DFT results

| Formula | Symmetry | Theory | SnSi$_{3}$–CSi$_{3}$ mixing energy (P3 endmembers as reference) [meV per atom] |
|---|---|---|---|
| trigonal Sn$_{2}$CSi$_{9}$ | P3 | PBE | 26.76 |